Computed values

[scalar-relativistic PBE0] an isolated pair of neutral Ne and V atoms, lowest electronic state found, head-on collision, by centre-of-mass energy (remark: not checked against measurements): r_min at 1 eV = 1.844 Å, r_min at 3 eV = 1.604 Å, r_min at 10 eV = 1.347 Å, r_min at 30 eV = 1.102 Å, r_min at 100 eV = 0.810 Å, r_min at 300 eV = 0.587 Å
[DFT-PBEsol] hexagonal titanium (space group No. 194), randomly placed Al atoms on Ti sites, c = 12.0/100 per lattice site: mass per unit volume = 4.56 g/cc, ΔV/V0 vs. the defect-free crystal with equal site count (uncertainty ≥ 0.5 percentage points) = -1.2 %
[r2SCAN+rVV10 on rescaled PBEsol geometries] cubic rhodium (space group No. 225), open step along [11-2] on the (111) surface, no reconstruction, monolayer-high, from the (132) vicinal surface with 5.3 Å wide terraces (remark: run without spin, though a magnetic state lies lower; such dipoles came out smaller than the few measured ones): step-induced dipole moment μ per edge repeat (μ > 0 lowers the work function) = 0.338 D
[PBEsol + Landauer transport] interstitial C at the asymmetric 53° grain boundary (12 -10 -2 3)/(-4 -6 10 13) in hcp Ru, site ranked 24 of 123 by stability with a machine-learned interatomic potential (1 = most stable), 0.77 solute atoms/nm² (remark: the same calculation in r2SCAN missed its lab check on pure metals' clean boundaries): excess specific resistance relative to the clean boundary = 0.018 fΩ m², ASR (area-specific resistance) = 0.805 fΩ m², average electron reflection probability on incidence from the (12 -10 -2 3) grain = 52.4 %, average electron reflection probability on incidence from the (-4 -6 10 13) grain = 59.5 %, ballistic Landauer conductance per unit area = 0.6951 ×10¹⁵ S/m²